{"formula": "TaSbO5", "sg": "Amm2", "case": "neutral V_O (next to 2 Sb), 28-site supercell", "xc": "DFT (PBEsol)", "mean outward shift of the defect site's first shell of neighbours [Å]": 0.079, "largest shift of a host atom [Å]": 0.616}
{"formula": "B1 KF(110) surface", "case": "20.6 Å thick film", "xc": "PBE+D3(BJ)", "ionization potential [eV]": 5.6, "lab value": "KF (Fm-3m): ionisation energy 10.44 eV (photoelectric threshold)"}
{"formula": "L12 MnZn3", "case": "neutral O_i, 32-site supercell", "xc": "vdW-DF-C09", "remark": "not the ground state", "density of states within about 0.4 eV of the Fermi level [states/eV per atom]": 0.497, "spin polarisation near the Fermi level [%]": -19.57, "largest spin moment on one atom [μB]": 3.074}
{"formula": "NaLiCuW2O8", "sg": "P1", "xc": "DFT (PBE)", "density [g/cm³]": 6.256, "mean distance to the nearest neighbour [Å]": 1.899, "lattice constant a [Å]": 5.222, "lattice constant b [Å]": 5.583, "lattice constant c [Å]": 6.119, "mean distance from Li to its 5 nearest neighbours [Å]": 2.114}
{"formula": "ordered Ba0.5Sr0.5Si2", "sg": "I-4m2", "xc": "DFT (PBEsol)", "density of states within about 0.2 eV of the Fermi level [states/eV per atom]": 0.293}
{"formula": "D019 MoCo3", "sg": "P63/mmc", "case": "(0001) surface, 8.2 Å film", "xc": "DFT (PBE)", "mean distance to the nearest neighbour [Å]": 2.456, "distance between the film's outermost nuclei [Å]": 6.077, "shortest distance between two atoms [Å]": 2.452}
{"formula": "SbNbSe4", "sg": "P2/m", "case": "two-dimensional (2D) nanosheet, number of layers: 3", "xc": "DFT (LDA)", "work function [eV]": 5.6}
{"formula": "MgLa6In", "sg": "P1", "xc": "DFT (PBE)", "volume [Å³/atom]": 34}
{"formula": "ordered In0.5Ga0.5P0.5Sb0.5(11-20) surface", "sg": "R3m", "case": "8.6 Å thick film", "xc": "PBE+D3(BJ)", "ionization potential [eV]": 4.8}
{"formula": "CuPt-ordered InSb0.5As0.5", "sg": "R3m", "xc": "DFT (PBEsol)", "volume [Å³/atom]": 31}
{"formula": "Ba2LaCu2TaO8", "sg": "P4/mmm", "case": "neutral Ta_Cu, 28-site supercell", "xc": "DFT (PBE)", "density of states within about 0.4 eV of the Fermi level [states/eV per atom]": 0.112}
{"formula": "Bi3SbSe2Te4", "sg": "Cm", "case": "(010) surface, 8.6 Å film", "xc": "DFT (PBE)", "calculated band gap [eV]": 0.4}
{"formula": "Ti3CN2", "sg": "I4/mmm", "xc": "optB88-vdW", "density of states within about 0.4 eV of the Fermi level [states/eV per atom]": 0.349}
{"formula": "ScCdInO4", "sg": "R3m", "case": "neutral V_Cd, 49-site supercell", "xc": "DFT (r2SCAN)", "mean outward shift of the defect site's first shell of neighbours [Å]": 0.014, "largest shift of a host atom [Å]": 0.104}
{"formula": "La2NiSi3", "sg": "P-6m2", "xc": "DFT (PBE)", "remark": "doubtful: it includes the strain energy of another functional's geometry", "formation energy [eV/atom]": -0.6}
{"formula": "ZrSi2", "sg": "Cmcm", "xc": "DFT (PBE)", "formation energy [eV/atom]": -0.7, "lab value": "formation enthalpy -0.55073 eV/atom (298 K)"}
{"formula": "NaCl", "xc": "PBEsol+D3(BJ)", "longitudinal speed of sound in a polycrystal [km/s]": 4.837, "transverse speed of sound in a polycrystal [km/s]": 2.779, "elastic Debye temperature [K]": 333.4, "lab value": "longitudinal speed of sound 4580 m/s (rock salt, 283 K, natural rock salt sample), transverse speed of sound 2.612 km/s (rock salt, 300 K, Hill average from single-crystal constants, ultrasonic pulse), Debye temperature 308 K (mostly from low-temperature calorimetry)"}
{"formula": "BiTaSe4", "case": "two-dimensional (2D) nanosheet", "xc": "DFT (LDA)", "work function [eV]": 5.7}
{"formula": "NiCu2", "sg": "Immm", "xc": "PW91", "remark": "doubtful", "density of states within about 0.2 eV of the Fermi level [states/eV per atom]": 0.556}
{"formula": "ordered Cd0.5Hg0.5Se(100) surface", "sg": "Pmn2_1", "case": "11.0 Å thick film", "xc": "DFT (r2SCAN)", "ionization potential [eV]": 5.8}
{"formula": "NaZnSb", "case": "(100) slab, ~9 Å thick, outermost Zn replaced by Hg", "xc": "HSEsol", "ionization potential [eV]": 3.7}
{"formula": "rutile GeO2(100) surface", "case": "11.1 Å thick film", "xc": "DFT (PBE)", "electron affinity [eV]": 6.2}
{"formula": "Li3AgMg2C4O12", "sg": "P1", "xc": "DFT (PBEsol)", "remark": "doubtful", "hole mass (harmonic mean over directions) [m_e]": 7.394}
{"formula": "NbMoSe4", "sg": "Cm", "case": "two-dimensional (2D) nanosheet, number of layers: 2", "xc": "DFT (LDA)", "density of states within about 0.2 eV of the Fermi level [states/eV per atom]": 0.657}
{"formula": "ordered Ba0.5Sr0.5FCl", "sg": "Imma", "xc": "DFT (PBEsol)", "hole mass (harmonic mean over directions) [m_e]": 1.431}
{"formula": "In2Ga3As5", "sg": "R3m", "xc": "DFT (PBEsol)", "lattice constant a [Å]": 4.125, "lattice constant c [Å]": 50.67}
{"formula": "NbReSi4", "sg": "C2/m", "case": "(100) surface, 15.9 Å film", "xc": "DFT (PBEsol)", "remark": "doubtful: it includes the strain energy of another functional's geometry", "surface energy [J/m2]": 2.4}
{"formula": "corundum-type Ga2O3(0001) surface", "case": "4.5 Å thick film", "xc": "HSE06@PBE", "ionization potential [eV]": 7.4}
{"formula": "WSiC2", "sg": "P63mc", "case": "(11-20) surface, 7.8 Å film", "xc": "DFT (PBE)", "mean distance to the nearest neighbour [Å]": 1.902, "distance between the film's outermost nuclei [Å]": 6.427, "shortest distance between two atoms [Å]": 1.810}
{"formula": "CdSb4", "sg": "P2_1/c", "xc": "PET-MAD-S 1.6 (machine-learned potential)", "lowest optical phonon at the zone centre (negative if imaginary) [cm⁻¹]": 25.17}
{"formula": "hexagonal Li3Sb", "case": "neutral Li_Sb, 24-site supercell", "xc": "WC", "remark": "doubtful: the moment doesn't fit the electron count, so bands are partly filled on this k-mesh", "net spin moment of the cell [μB]": 1.858, "largest spin moment on one atom [μB]": 0.082}
{"formula": "GaAs(110) surface", "case": "16.3 Å thick film", "xc": "rSCAN", "ionization potential [eV]": 5.2, "lab value": "ionisation energy 5.4 eV (single crystal, (110) face, cleaved surface, photoelectric yield spectra)"}